[transition-state theory on r2SCAN+rVV10] Mo (110), bare, reaction Mo(NtBu)2(NMe2)2 → Mo(NtBu)(NMe2)2* + NtBu* (Mo(NtBu)2(NMe2)2 = bis(tert-butylimido)bis(dimethylamido)molybdenum) at a full inhibitor layer of trimethoxy(propyl)silane (bound by Si(nPr)(OMe)3 → SiC5H13O2* + CH2O* + ½ H2; 2.0 per nm²), at a gas pressure of 10 Pa, in a 1.54 nm² simulation cell (remark: not checked against measurements; from a constrained structure, not a true saddle; its electronic state is in doubt; the final products' energy is unknown; with estimated vibrations): log10 of the net rate per site in s⁻¹, ignoring competing reactions (150 °C) = -77.7, log10 of the net rate per site in s⁻¹, ignoring competing reactions (250 °C) = -64.1, log10 of the net rate per site in s⁻¹, ignoring competing reactions (350 °C) = -54.8